Simulation summary

With HSEsol, of the electrons alone, at long wavelengths, we obtain for Ba$_3$SeO$_6$ (space group #12) a linear birefringence of 0.010 and an optical index n of 1.949.
Calculations on ordered Mg$_{0.2}$Zn$_{0.8}$Se (space group #156) with HSE06, of the electrons alone, at long wavelengths yield a linear birefringence of 0.003 and an optical index n of 2.366.
With HSE06, of the electrons alone, at long wavelengths, we obtain for Li$_2$Ta$_4$O$_{11}$ (space group #167) a linear birefringence of 0.045 and an optical index n of 2.083.
With HSE06, of the electrons alone, at long wavelengths, we obtain for monoclinic InVO$_4$ (space group #12) a linear birefringence of 0.008 and an optical index n of 1.906.
With r²SCAN, of the electrons alone, at long wavelengths, we obtain for Ca$_3$Ga$_4$O$_9$ (space group #35) a linear birefringence of 0.002 and an optical index n of 1.813.
Calculations on Hf$_{15}$SiO$_{32}$ (space group #1) with r²SCAN, of the electrons alone, at long wavelengths yield a linear birefringence of 0.070 and an optical index n of 2.112.
With r²SCAN, of the electrons alone, at long wavelengths, we obtain for BaIn2Sb4 (space group Pnma) a linear birefringence of 1.303 and an optical index n of 4.444.
Calculations on BaCa$_2$RhO$_5$ (space group #71) with PBEsol+U, on the structure from r²SCAN, of the electrons alone, at long wavelengths yield a linear birefringence of 3.253 and an optical index n of 3.915.